Computed values

Formula, Symmetry, Functional, Calculated Eg [eV]
Zr2TaTiSi8, C222, RPBE, 0.0